crystal & space group & case & functional & result \\
\hline
monoclinic ordered K₁.₅Na₁.₅P & P2₁/m & temperature: 300 & Boltzmann equation in PET-MAD, on a structure that the potential relaxed and DFT didn't & coherence fraction κ_C/κ_L at 300 K (MLIP, BTE) 43 %; four-phonon scattering fraction for heat-carrying phonons at 300 K (BTE, MLIP) 14 %; MFP below which phonons contribute 50% of κ_lat at 300 K (ML potential, BTE) 4.5 nm \\
Ba5Tl5Pb & P-6m2 & - & r2SCAN meta-GGA & calculated electronic band gap 0.00 eV \\